First-principles data

At the r2SCAN level, the complex formed by Zr on the Hf site and N on the O site in baddeleyite-type HfO2 (charge -1, on the O site with 4 Hf at 2.14 to 2.25 Å, atom: Hf with 6 O at 2.06 to 2.26 Å and 1 N at 2.12 Å, 2.1 Å from the defect) shows a Bader charge of Hf (ground state) of 2.60 e and a change in the Bader charge of Hf (from the perfect crystal) of -0.05 e.
At the r2SCAN level, vacancy-assisted Hf migration in Mo3Si (space group Pm-3n) (occupying the Mo lattice site, associated with a missing Mo atom) shows a Bader charge of Hf (at the transition state) of 1.13 e, a magnetic moment of Hf (at the transition state) of 0 μB, a relaxation volume (at the transition state) of 2.4 Å³, a shortest Hf-Si distance (at the transition state) of 2.52 Å and a shortest Hf-Mo distance (at the transition state) of 2.57 Å.
At the r2SCAN level, the complex formed by Mg on the Al site and Hf on the Al site in rhombohedral perovskite LaAlO3 (charge 0, atom: Hf with 6 O at 1.98 to 2.03 Å, part of the defect) shows a Bader charge of Hf (ground state) of 2.52 e.
According to r2SCAN, the complex formed by Y on the Hf site and C on the O site in HfZrO4 (space group Pc) (polar orthorhombic phase, Hf and Zr in alternate (001) planes, charge -1, on the O site with 2 Hf at 2.12 to 2.24 Å and 2 Zr at 2.15 to 2.26 Å, atom: Hf with 6 O at 2.04 to 2.22 Å and 1 C at 2.12 Å, 2.1 Å from the defect) has a Bader charge of Hf (ground state) of 2.50 e and a change in the Bader charge of Hf (from the perfect crystal) of -0.16 e.
At the r2SCAN level, a Hf atom (bonded to 6 O at 2.01 to 2.23 Å and 1 Pt at 3.43 Å; 2.2 Å from the defect's centre; 2.6 Å into the monoclinic HfO2(010) from the electrode's outer plane) at an O vacancy (4.1 Å into the monoclinic HfO2(010) from the electrode's outer plane) in a stack of monoclinic HfO2(010) between Pt(111) electrodes (remark: one small model of the interface; atoms move off their sites; the defect has rebonded away from its first site) shows a Bader charge of Hf (ground state) of 2.62 e and a gain of electrons on the atom with a core hole (in the bands within about 1 eV of the Fermi level) of 0.21.
At the r2SCAN level, vacancy-assisted Hf migration in Ni2Al3 (space group P-3m1) (occupying the Al lattice site, associated with a missing Al atom) (remark: in the lowest pair an atom of Ni has filled the Al vacancy and left its own site empty) shows a Bader charge of Hf (in the lowest state) of 1.49 e, a magnetic moment of Hf (in the lowest state) of 0 μB, a relaxation volume (in the lowest state) of -2.5 Å³, a shortest Hf-Ni distance (in the lowest state) of 2.46 Å and a shortest Hf-Al distance (in the lowest state) of 2.93 Å.
According to r2SCAN, the complex formed by Hf on the Zr site and Ca on the Zr site in baddeleyite (ZrO2) (charge -2, atom: Hf with 7 O at 2.07 to 2.23 Å, part of the defect) has a Bader charge of Hf (ground state) of 2.64 e.
According to r2SCAN, a Hf atom (bonded to 5 O at 2.00 to 2.29 Å and 1 N at 2.12 Å; bonded to the added N; 3.5 Å into the amorphous HfO2 from the electrode's outer plane) at interstitial N (1.6 Å into the amorphous HfO2 from the electrode's outer plane) in a stack of TaN(001)/a-HfO2/TaN(001) (+4.8 O/nm²) (remark: one small model of the interface; the stack has a lower, rebuilt form; includes a wider rearrangement of the stack) has a Bader charge of Hf (ground state) of 2.65 e and a gain of electrons on the atom with a core hole (in the bands within about 1 eV of the Fermi level) of 0.28.
According to r2SCAN on r2SCAN+rVV10 geometries, a Hf atom (bonded to 3 N and H, and to 2 N of the surface) of adsorbed HfCp(NMe2)3 (with a ligand detached from its metal) on pristine AlN (10-10) facet (surface coverage 0.59 nm⁻²) (remark: partly dissociated, with a bond stretched by over 18%; at best metastable, as a reacted form is lower) has a Bader charge of Hf (ground state) of 2.35 e, a Bader charge of Hf (with the core hole, counting its charge) of 2.29 e and an adsorbate's gain of Bader electrons with the core hole (which overstates the charge transfer) of 0.46.
According to r2SCAN, the complex formed by a Si-on-Hf antisite and P on the Si site in hafnon (HfSiO4) (in the q = -1 charge state) has a Bader charge of Hf (one atom 3.7 Å from the defect's centre) of 2.72 e, a Bader charge of O (one atom 3.8 Å from the defect's centre) of -1.55 e, a Bader charge of Si (one atom 4.0 Å from the defect's centre) of 3.19 e, a Bader charge of Hf (one atom 4.2 Å from the defect's centre) of 2.73 e and a Bader charge of Si (one atom 4.4 Å from the defect's centre) of 3.18 e.
At the r2SCAN level, hafnium interstitial in amorphous Ni55W45 (geometry-optimized from the largest cavities, site average) (remark: a learned potential made the glass) shows a Bader charge of Hf (at rest) of 1.50 e, a Bader volume of Hf (at rest) of 12.5 Å³, a magnetic moment of Hf (at rest) of 0 μB and a distance from Hf to its nearest atom (at rest) of 2.48 Å.
According to r2SCAN on r2SCAN+rVV10 geometries, a Hf atom (bonded to 4 N, and to O of the surface) of intact adsorbed Hf(NMe2)4 on dimer-reconstructed Si0.5Ge0.5(100) bearing OH on Si and H on Ge in all dimers, in an alternating left-right pattern along the row (surface coverage 0.82 nm⁻²) (remark: one random arrangement of the alloy; at best metastable, as a reacted form is lower) has a Bader charge of Hf (ground state) of 2.38 e.
At the r2SCAN level, Hf on Nb's site in NbC (space group Fm-3m) shows a Bader charge of Hf of 2.03 e, a magnetic moment of Hf of 0 μB, a relaxation volume of 2.1 Å³ and a shortest Hf-C distance of 2.25 Å.
At the r2SCAN on r2SCAN+rVV10 geometries level, a Hf atom (bonded to 4 Cl, and to 2 S and Zn of the surface) of intact adsorbed HfCl4 on bare zinc-blende ZnS(110) (coverage 0.82 per nm²) (remark: less sure, as electrons probably drifted into a level that the hole pulls down) shows a Bader charge of Hf (with the core hole, counting its charge) of 2.30 e and an adsorbate's gain of Bader electrons with the core hole (which overstates the charge transfer) of 0.38.
According to r2SCAN on r2SCAN+rVV10 geometries, a Hf atom (in C8H24HfN4; bonded to 4 N, and to Cl of the surface) of reacted Hf(NMe2)4 (turned into C8H24ClHfN4 (with Cl from the slab, on Ge)) on Cl-terminated Ge(100)-(2×1) (one Cl per dimer atom) (surface coverage 0.78 nm⁻²) (remark: other products may be lower) has a Bader charge of Hf (ground state) of 2.33 e, a Bader charge of Hf (with the core hole, counting its charge) of 2.31 e and an adsorbate's gain of Bader electrons with the core hole (which overstates the charge transfer) of 0.23.
At the r2SCAN on r2SCAN+rVV10 geometries level, a Hf atom (in Cl3Hf; bonded to 3 Cl, and to 3 F of the surface) of reacted HfCl4 (split into Cl3Hf (on F and Ga) and Cl (on Ga)) on Ga2O3(010) (β phase) after fluorination, 2.9 terminal and 8.7 bridging F atoms per nm² (surface coverage 0.73 nm⁻²) (remark: the surface is metastable, as it has a lower form; other products may be lower) shows a Bader charge of Hf (ground state) of 2.54 e, a Bader charge of Hf (with the core hole, counting its charge) of 2.62 e and an adsorbate's gain of Bader electrons with the core hole (which overstates the charge transfer) of 0.29.
At the r2SCAN on r2SCAN+rVV10 geometries level, a Hf atom (bonded to H and 4 Cl) of intact adsorbed HfCl4 on β-Si3N4(0001) with 6.0 Si-H and 6.0 NH per nm² (coverage 0.67 per nm²) (remark: less sure, as electrons probably drifted into a level that the hole pulls down) shows a Bader charge of Hf (with the core hole, counting its charge) of 2.29 e and an adsorbate's gain of Bader electrons with the core hole (which overstates the charge transfer) of 0.17.